Calculated properties

the thallium nickel chloride Tl4Ni3Cl10 (I4/mmm, No. 139) was studied in r2SCAN+U+rVV10, where its formation energy equals -1.08 eV/atom. Within r2SCAN, RbPd2Tl2 intermetallic (I4/mmm, No. 139) is found to have a volume of 26.4 Å³/atom. Within PBE, double perovskite La2MnFeO6 (P21/c, No. 14) is found to have a magnetic moment of 0.70 μB/atom. the lithium zinc oxide Li2Zn3O4 (Pmn21, No. 31) was studied in r2SCAN, where its formation energy equals -1.75 eV/atom. Within r2SCAN, the lanthanum nickel silicide LaNi4Si12 (Im-3, No. 204) (no spin) is found to have a formation energy of -0.20 eV/atom. Within r2SCAN+U, Zr2MoO4(PO4)2 (C2/c, No. 15) is found to have a volume of 16.6 Å³/atom. the lutetium gold telluride LuAuTe2 (Pna21, No. 33) was studied in r2SCAN+rVV10, where its calculated band gap equals 0.96 eV. Au3In8Pb intermetallic (Pm-3m, No. 221) was studied in r2SCAN, where its calculated band gap equals 0.00 eV. Within HSE06, La3NF6 (Imm2, No. 44) is found to have a calculated least direct gap of 4.17 eV. Within HSE06 with spin-orbit coupling, the rubidium cadmium arsenide RbCdAs (P-6m2, No. 187) is found to have an excess of the least direct gap over the band gap by HSE06 with spin-orbit coupling of 0.11 eV and a narrowing of HSE06's band gap by spin-orbit coupling of 0.11 eV. Within r2SCAN, the samarium silver germanide SmAg2Ge2 (I4/mmm, No. 139) is found to have a formation energy of -0.45 eV/atom. the sodium lithium arsenide NaLi2As (Fm-3m, No. 225) was studied in r2SCAN, where its calculated band gap equals 1.65 eV. BaLaFe8 intermetallic (I4/mmm, No. 139) was studied in r2SCAN, where its largest atomic moment equals 2.81 μB, its magnetisation equals 1.24 T, its size of the spin polarisation at Fermi level equals 57 % and its lead of parallel spins over the best other order equals 113 meV per magnetic atom. the lanthanum lead antimonide La2PbSb4 (P-4m2, No. 115) was studied in r2SCAN+rVV10, where its density equals 7.11 g/cm³, its cohesive energy equals 4.10 eV/atom and its states at Fermi level equals 0.433 per eV per atom. LiHfPdTl (F-43m) was studied in HSE06, where its calculated least direct gap equals 1.58 eV. Within r2SCAN, the lanthanum titanium tantalum oxide LaTiTaO6 (Pna21, No. 33) is found to have a formation energy of -3.48 eV/atom. Within r2SCAN, the barium lanthanum titanium oxide BaLa2Ti2O7 (I4/mmm, No. 139) (remark: the magnetic order is undecided) is found to have a largest atomic moment of 0.49 μB, a magnetisation of 0.00 T, a size of the spin polarisation at Fermi level of 0.0 % and a lead of parallel spins over the best other order of -1 meV per magnetic atom. ZrPtSn intermetallic (P-62m, No. 189) was studied in r2SCAN, where its volume equals 19.9 Å³/atom. Within r2SCAN, the calcium vanadium nitride Ca3V2N5 (I4/mmm, No. 139) is found to have a calculated band gap of 0.00 eV. Within r2SCAN+rVV10, H2TeO4 (P21/c, No. 14) is found to have a shear modulus of 59 GPa and a Young's modulus of 138 GPa. Ba2ScPaO6 (Fm-3m) (no spin) was studied in r2SCAN+U, where its formation energy equals -3.73 eV/atom. Measurements on Mn2CrO4 (spinel) find a saturation moment per atom of 0.154 μB. Within r2SCAN+rVV10, Mn2CrO4 spinel (Fd-3m, No. 227) is found to have a magnetic moment of 0.00 μB/atom. half-Heusler ZrPtPb was studied in r2SCAN, where its magnetic moment equals 0.00 μB/atom. Within r2SCAN, the cesium manganese chloride CsMnCl4 (R-3, No. 148) is found to have a volume of 30.1 Å³/atom. KSbO2 (C2/c, No. 15) was studied in HSE06, where its volume equals 19.6 Å³/atom. Pb5I2F8 (R3m, No. 160) was studied in HSE06, where its calculated least direct gap equals 4.27 eV. Within r2SCAN, BaFe2Se4 (I422) is found to have a magnetic moment of 0.00 μB/atom. Within r2SCAN, MnRuIrSb (F-43m) is found to have a density of 12.74 g/cm³, an energy above competing phases of 128 meV/atom, a cohesive energy of 5.02 eV/atom and a states at Fermi level of 0.43 per eV per atom. Cs3Zn2F7 (I4/mmm) was studied in r2SCAN+rVV10, where its density equals 5.45 g/cm³, its energy above competing phases equals 12 meV/atom and its cohesive energy equals 3.86 eV/atom. In experiments on LaN (Fm-3m), the density is 6.73 g/cm³. NaCl-type LaN was studied in r2SCAN, where its density equals 6.80 g/cm³. the aluminum chromium fluoride AlCrF5 (C2/c, No. 15) was studied in PBE, where its formation energy equals -2.95 eV/atom. the cesium potassium silver phosphide Cs2KAg3P2 (R-3m, No. 166) was studied in r2SCAN+rVV10, where its magnetic moment equals 0.00 μB/atom.